Simulation summary

Formula  Theory  Remark  Migration barrier on the upper terrace, by hopping [eV]  Diffusion barrier for hopping along the lower step edge [eV]  E_hop for descent over the step (from the upper edge) [eV]  Ehrlich–Schwoebel barrier for hopping (step-descent saddle energy minus terrace saddle energy) [eV]  Activation energy for step descent via the exchange mechanism, starting at the upper edge [eV]  EES (exchange), descent saddle relative to terrace saddle [eV]
single Cu adatom at a B-type step on Cu(111) with In in every other edge site  DFT (PBEsol)  the same calculation in r2SCAN+rVV10 missed its lab check on barriers; the adatom is metastable, as it's lower once it enters or rearranges the surface; the added element's arrangement is assumed  0.053  0.386  0.572  0.458  0.065  -0.049
a single Rh adatom at a B step (with a triangular microfacet), with Mn in every second site of its edge, of Rh(111)  RPBE  the same calculation in r2SCAN+rVV10 missed its lab check on barriers; the adatom is metastable, as it's lower once it enters or rearranges the surface; the added element's arrangement is assumed  0.189  0.480  0.786  0.446  0.064  -0.276